Calculated properties

At the optB88-vdW level, Sc<sub>2</sub>SeS in P4/mmm, no. 123 (remark: doubtful: it includes the strain energy of another functional's geometry) shows an alloy formation enthalpy from the Fm-3m parent compounds ScS and ScSe of 32.64 meV/atom. According to SCAN, Sc<sub>4</sub>SeS<sub>3</sub> in Pm-3m, no. 221 (remark: doubtful: it includes the strain energy of another functional's geometry) has an alloy formation enthalpy from the Fm-3m parent compounds ScS and ScSe of 21.38 meV/atom.